Simulation summary

formula & symmetry & system & functional & ΔE$_{sub}$ [eV] \\
\hline
Sn$_2$InAu$_7$Sb$_2$ & Fmmm & point defect Ga$_{Au}$ (6-fold site), 1-in-14 replacement & SevenNet-0 (machine-learned potential) & 0.02 \\